| compound | space group | system | functional | remark | result |
|---|---|---|---|---|---|
| TaGe | I41md | on the lattice of TaP | DFT-LDA | - | density of states within about 0.2 eV of the Fermi level 0.768 states/eV per atom; mean Fermi velocity 2.652 10⁵ m/s |
| Pd1 Sc5 | C2/m, no. 12 | - | HSE06 hybrid DFT | - | density of states within about 0.2 eV of the Fermi level 0.937 states/eV per atom |
| Ag1 Si3 Sr1 | I4mm, no. 107 | +1.2% equibiaxial strain in (110) | GGA-PBEsol | - | density of states within about 0.2 eV of the Fermi level 0.234 states/eV per atom; energy relative to the unstrained cell 2.090 meV/atom; mean in-plane stress, positive in tension 1.464 GPa |
| Al3 Au1 Ca3 Si2 | P-62m, no. 189 | - | HSEsol+SOC | doubtful | density of states within about 0.2 eV of the Fermi level 0.108 states/eV per atom |
| Mo1 Si2 Ti3 | Fmm2, no. 42 | -1% uniaxial deformation along [010] | HSE06 hybrid DFT | - | density of states within about 0.2 eV of the Fermi level 0.566 states/eV per atom; energy relative to the unstrained cell 1.327 meV/atom; uniaxial stress, positive in tension -3.037 GPa |
| Hf1 Rh4 Si1 Zn2 | P4/mmm, no. 123 | - | SCAN | - | density of states within about 0.2 eV of the Fermi level 0.202 states/eV per atom |
| Ca1 F6 Na1 Rb2 | Fm-3m, no. 225 | pressure: 6 GPa | vdW-DF2 | - | density of states within about 0.2 eV of the Fermi level 1.928 states/eV per atom |
| Ca1 Cu2 P2 | I4/mmm, no. 139 | - | r2SCAN+rVV10 | - | density of states within about 0.2 eV of the Fermi level 0.271 states/eV per atom |
| Ba2 O6 Sn1 Ta1 | P4/mmm, no. 123 | +0.75% uniaxial deformation along [110] | HSE06 hybrid DFT | - | density of states within about 0.2 eV of the Fermi level 0.076 states/eV per atom; energy relative to the unstrained cell 0.555 meV/atom; uniaxial stress, positive in tension 1.627 GPa |
| Ir1 Mg1 Ni1 Zr1 | F-43m, no. 216 | - | r2SCAN-L | - | density of states within about 0.2 eV of the Fermi level 0.618 states/eV per atom; mean Fermi velocity 4.742 10⁵ m/s |
| Nb1 Pt2 | Fd-3m, no. 227 | - | SG4 | - | density of states within about 0.2 eV of the Fermi level 1.077 states/eV per atom; shear modulus (Hill average) 134.1 GPa; Young's modulus (Hill average) 345.4 GPa; elastic constant C11 398.8 GPa; elastic constant C12 208.4 GPa; elastic constant C44 168.6 GPa |
| Pt2 Zr1 | I4/mmm, no. 139 | - | LDA (VWN) | - | density of states within about 0.2 eV of the Fermi level 0.589 states/eV per atom; mean Fermi velocity 3.657 10⁵ m/s |
| Ni4 Rh1 Ta1 | F-43m, no. 216 | -0.75% equibiaxial strain in (001) | DFT-LDA | - | density of states within about 0.2 eV of the Fermi level 1.139 states/eV per atom |
| NbZr2TiN4 | Pmm2 | - | HSE06 hybrid DFT | - | density of states within about 0.2 eV of the Fermi level 0.330 states/eV per atom |
| YCdGa | P63mc | at 4 GPa | GGA-PBEsol | - | density of states within about 0.2 eV of the Fermi level 0.172 states/eV per atom |
| F3 Rb1 Ta1 | Pm-3m, no. 221 | under biaxial strain of -2.25% in the (001) plane, other dimensions fixed | rMGGAC | - | density of states within about 0.2 eV of the Fermi level 1.018 states/eV per atom |